HSE06 ΔSCF on r²SCAN geometries run on corundum (Al2O3), Cu interstitial (Cu_i), charge +1, atom: Al with 6 O at 1.85 to 2.00 Å and 1 Cu at 2.18 Å, 2.2 Å from the defect (remark: such values missed their lab check, which had only other elements) finished: core-level Al 2p binding-energy shift (relative to the perfect crystal) = 0.50 eV